1. (101)-oriented alpha-cristobalite SiO2 with 4.9 Q3 Si-OH surface sites per nm², band of the bend of OH bonded to Si (the highest in wavenumber of 3 such; one mode per cell) at the reacting site after the step O-Ru(C5H5)(CO)2* + H2O → O-Ru(OH)(CO)2* + CpH (earlier: RuCpEt(CO)2 binds at O-H and loses Et as C2H6), cell area 1.6 nm²: PBEsol (remark: such values missed their lab check in r2SCAN+rVV10; the product may have lower forms) harmonic wavenumber 1258 cm⁻¹
2. pristine Ru(0001), band of the antisymmetric C-H stretch of CH3 bonded to O (2 modes per cell) at the reacting site before the step OMe* → H2C=O* + H* (earlier: OMe is adsorbed alone), cell area 1.0 nm²: r2SCAN+rVV10 (remark: such values missed their lab check in r2SCAN+rVV10) ω_harm (intensity-weighted mean) 3096 cm⁻¹, fundamental frequency in the Morse oscillator model 2964 cm⁻¹, ν̃_harm with H replaced by ²H 2298 cm⁻¹
3. otherwise H-covered Si(110), band of the Si-H stretch of SiH bonded to three Si (2 modes per cell) beside the reacting site before the step SiH2Cl2(g) → SiH2Cl* + Cl* (at two bonded surface atoms (bare Si and bare Si)), 1.3 nm² cell: rev-vdW-DF2 ω_harm (intensity-weighted mean) 2069 cm⁻¹
4. wurtzite GaN (space group P63mc), Na on Ga's site, charge -1, Cs but nearly C3v symmetry, local vibrational mode: the 6th highest of 8, in a phonon gap: r2SCAN (remark: its lab check passed, but had no case like this; a nearby empty level may soften the modes too much) harmonic wavenumber 502 cm⁻¹
5. o-HfO2 (space group Pca21), zirconium–hydrogen defect pair (Zr(Hf)–H(i)), charge +1, C1 symmetry, local vibrational mode: the 2nd highest of 3, a bend or wag of H across its bond to O: PBEsol at r2SCAN's lattice harmonic wavenumber 933 cm⁻¹
6. β-Si3N4(0001) with 6.0 NH2 and 6.0 NH per nm², band of the twist of BH2 bonded to B and N (one mode per cell) at the reacting site after the step N-H* + B2H6 → N-B2H5* + H2, 1.5 nm² cell: rev-vdW-DF2 (remark: such values missed their lab check in r2SCAN+rVV10; the product may have lower forms) harmonic wavenumber 895 cm⁻¹
7. hydroxylated alpha-Al2O3 (0001) carrying 15.3 × 10¹⁴ bridging OH/cm², band of the bend of CH bonded to two C and Ru (mixed with the C-C stretch of CH bonded to two C and Ru; the 4th highest in wavenumber of 7 such; 2 modes per cell) at the reacting site after the step Ru(chd)(CO)3 → Ru(chd)(CO)2* + CO (chd = 1,3-cyclohexadiene), cell area 1.4 nm²: PBEsol (remark: such values missed their lab check in r2SCAN+rVV10; the product may have lower forms) ω_harm (intensity-weighted mean) 1075 cm⁻¹
8. pristine Mo(110), band of the bend of CH bonded to two C and Mo (mixed with the C-C stretch of CH bonded to two C and Mo; bend of CH bonded to two C and two Mo; the highest in wavenumber of 3 such; one mode per cell) at the reacting site after the step C5H5* → C5H4* + H* (earlier: Cp is adsorbed alone), cell area 1.1 nm²: r2SCAN+rVV10 (remark: such values missed their lab check in r2SCAN+rVV10; the product may have lower forms) harmonic wavenumber 1387 cm⁻¹, ν̃_harm with H replaced by ²H 1305 cm⁻¹
9. amorphous InGaZnO4 with 6.9 OH/nm², band of the bend of OH bonded to two Zn (the lower in wavenumber of 2 such; one mode per cell) at the reacting site after the step O-H* + MoO2Cl2 → O-MoO2Cl* + HCl, cell area 1.2 nm²: rev-vdW-DF2 (remark: such values missed their lab check in r2SCAN+rVV10; one small patch, and a learned potential made the glass; the product may have lower forms) harmonic wavenumber 615 cm⁻¹
10. monoclinic ZrO2, niobium–silicon defect pair (Nb(Zr)–Si(Zr)), charge +1, C1 symmetry, local vibrational mode: the highest of 2, mainly a stretch of O-Si: RPBE at r2SCAN's lattice (remark: its lab check passed, but had no case like this) harmonic wavenumber 919 cm⁻¹
11. diamond-cubic Ge (space group Fd-3m), N on Ge's site next to Sn on Ge's site, at the measured lattice, charge +1, C3v symmetry, local vibrational mode: the 2nd highest of 2, 2-fold degenerate: RPBE harmonic wavenumber for a supercell of 64 lattice sites with single-k-point sampling 398 cm⁻¹
12. c-BAs, carbon–carbon defect pair (C(As)–C(As)), charge 0, Cs symmetry, local vibrational mode: the 2nd highest of 12 found about its light atoms: HSE06 at r2SCAN's lattice (remark: the structure may be metastable in r2SCAN; further local modes may be missing) harmonic wavenumber for a supercell of 64 lattice sites with single-k-point sampling 902 cm⁻¹
13. ZrSiO4 (space group I41/amd), P on Si's site next to a vacancy of Si, charge 0, Cs symmetry, local vibrational mode: the 2nd highest of 2: RPBE at r2SCAN's lattice (remark: its lab check passed, but had no case like this; may lie within the host's longitudinal optical band) harmonic wavenumber 1102 cm⁻¹
14. pristine W(110), band of the skeletal bend at W bonded to S and 10 W (mixed with the skeletal bend at S bonded to C and three W; W-S stretch of S bonded to C and three W; one mode per cell) at the reacting site after the step EtSH → SEt* + H* (EtSH dissociates at a bond to H), cell area 1.1 nm²: rev-vdW-DF2 (remark: such values missed their lab check in r2SCAN+rVV10; the product may have lower forms) harmonic wavenumber 377 cm⁻¹
15. hydroxylated (0001) surface of hexagonal La2O3 with 10.0 OH groups per square nanometer, band of the bend of OH bonded to three La (the 3rd highest in wavenumber of 3 such; 2 modes per cell) at the reacting site before the step O-HfCl3* + H2O → O-HfCl2(OH)* + HCl (earlier: HfCl4 binds at O-H and loses Cl as HCl), cell area 1.2 nm²: rev-vdW-DF2 (remark: such values missed their lab check in r2SCAN+rVV10; one of several forms of this termination; less sure, as it couples to atoms that were held) ω_harm (intensity-weighted mean) 582 cm⁻¹
16. AlN, boron–zirconium defect pair (B(Al)–Zr(Al)), charge -1, Cs symmetry, local vibrational mode: the highest of 2, mainly a stretch of N-B: r2SCAN harmonic wavenumber 1135 cm⁻¹, harmonic wavenumber ν̃ after ¹¹B → ¹⁰B isotope substitution of the defect boron atom 1170 cm⁻¹, harmonic frequency ω with nitrogen-15 substituted for one nitrogen-14 atom at a distance of 1.44 Å from the defect's boron 1122 cm⁻¹